Simulation summary

Q: What does r2SCAN+rVV10 give for the (101̄) face of PbSe₃ in P2₁/m, no. 11 (outermost layer Se, subsurface Se and Pb)?
A: The surface formation energy is 0.2 J m⁻².